{"formula": "HfTiN2", "sg": "Pmmn", "case": "Sn substituting for Ti, 1 in 8", "xc": "DFT (PBEsol)", "substitution energy E_sub [eV]": 6.4}
{"formula": "aluminium phosphide", "case": "two-dimensional structure", "xc": "RPBE", "ionisation energy [eV]": 5.3}
{"formula": "InB3N4", "sg": "Pm", "xc": "HSE06@PBE", "calculated E_gap [eV]": 1.3}
{"formula": "B2 MnRh(110) surface", "case": "16.9 Å slab", "xc": "DFT (PBEsol)", "net spin moment [μ_B/atom]": 2.0}
{"formula": "Al5Sb2P2As", "sg": "C2", "xc": "MACE-MPA-0 (machine-learned potential)", "bulk modulus K [GPa]": 73}
{"formula": "calcium cadmium phosphide (CaCd₂P₂)", "sg": "P3̄m1", "case": "(112̄0)-oriented surface, 8.5 Å slab", "xc": "DFT (r2SCAN)", "ionisation energy [eV]": 4.5}
{"formula": "sodium zinc sulfide (Na₂Zn₂S₃)", "sg": "P2₁/c", "case": "(010)-oriented surface, 10.6 Å slab", "xc": "DFT (PBE)", "remark": "doubtful: it includes the strain energy of another functional's geometry", "surface energy γ [J m-2]": 0.4}
{"formula": "GeSb₂Se₄", "sg": "R3m", "xc": "hybrid DFT (HSE06)", "remark": "doubtful: the step to a band edge, which was taken from another method's bands, may not hold here", "calculated E_gap [eV]": 0.3}
{"formula": "indium gallium phosphide (In₂GaP₃)", "sg": "I4̄m2", "case": "(100)-oriented surface, 6.1 Å slab", "xc": "WC", "surface energy γ [J m-2]": 0.8}
{"formula": "rhombohedral chromium(III) bromide", "case": "two-dimensional structure, thickness of 2 layers", "xc": "DFT-LDA", "EA [eV]": 5.0}
{"formula": "tungsten niobium oxide (WNbO₄)", "sg": "Cmmm", "case": "(010)-oriented surface, 14.1 Å slab", "xc": "DFT (PBEsol)", "surface energy γ [J m-2]": 1.2}
{"formula": "sodium manganese fluoride (NaMnF₄)", "sg": "P2₁/c", "case": "(001)-oriented surface, 5.6 Å slab", "xc": "DFT (PBE)", "EA [eV]": 4.5}
{"formula": "Ti2HfCN2", "sg": "I4/mmm", "case": "Se substituting for N, 1 in 10", "xc": "DFT (PBEsol)", "lattice parameter along the a axis [angstrom]": 3.145, "unit cell dimension c [angstrom]": 13.17, "average of the 6 shortest interatomic distances from the doping site [angstrom]": 2.461, "volume change per atom [%]": 4.914}
{"formula": "NaSb3F10", "sg": "P63", "case": "Pb substituting for Sb, 1 in 6", "xc": "RPBE", "total spin moment ms of the cell [μ_B]": 1, "largest on-site spin moment [μ_B]": 0.406}
{"formula": "Fe₂GeS₂Se(010) surface", "sg": "Pc", "case": "16.9 Å slab", "xc": "DFT (PBEsol)", "remark": "doubtful", "vacuum work function [eV]": 4.3}
{"formula": "cadmium zinc telluride (CdZn₂Te₃)", "sg": "I4̄m2", "case": "(100)-oriented surface, 6.6 Å slab", "xc": "DFT (r2SCAN)", "calculated lowest direct bandgap [eV]": 2.025}
{"formula": "tantalum digermanide", "sg": "P3₂12", "case": "neutral Ta vacancy (V_{Ta}), Ta-rich limit, 27-atom supercell", "xc": "DFT (r2SCAN)", "energy of formation [eV]": 2.3}
{"formula": "Ge₆Si₅Sn", "sg": "Pm", "xc": "GFN1-xTB (tight binding)", "G_VRH [GPa]": 35.30, "VRH Young's modulus [GPa]": 91.36}
{"formula": "Hg₂SSe(110) surface", "sg": "Pmc2₁", "case": "3.7 Å slab", "xc": "DFT (PBEsol)", "ionisation energy [eV]": 5.3}
{"formula": "h-gallium(II) telluride", "case": "two-dimensional structure, 1L", "xc": "PBEsol+D3(BJ)", "EA [eV]": 3.6}
{"formula": "LaCuOS", "sg": "P-6m2", "case": "(11-20) surface, 4.0 Å film", "xc": "PET-MAD-S 1.6 (machine-learned potential)", "surface energy γ [J m-2]": 0.4}
{"formula": "Al₃AsGa₂InP₅", "sg": "Cm", "xc": "DFT (PBEsol)", "formation energy from the elements [eV/atom]": -0.4}
{"formula": "HgMgSeTe", "sg": "P3m1", "case": "neutral O interstitial (Oᵢ), supercell of 36 atoms", "xc": "DFT (PBEsol)", "displacement d_max of the most displaced host atom [angstrom]": 1.027}
{"formula": "Mg-In compound MgIn₂", "sg": "C2/m", "case": "(010)-oriented surface, 8.7 Å slab", "xc": "r²SCAN+D3(BJ)", "vacuum work function [eV]": 4.0}